First-principles data

We ran ωB97X-D3(BJ) on the reactant complex of the gas-phase oxidative addition Ru(C2H5)Cp(CO) + HF → RuH(C2H5)CpF(CO) (spin-zero state) and found that its F–H distance (bond broken in the reaction) is 0.95 Å, its F-H MBO (bond broken on reaction) is 0.89, its Ru–F distance (bond formed in the reaction) is 3.33 Å, its MBO(Ru–F) for the bond formed during the reaction is 0.00, its Ru–H distance (bond formed in the reaction) is 2.40 Å and its MBO(Ru–H) for the bond formed during the reaction is 0.05.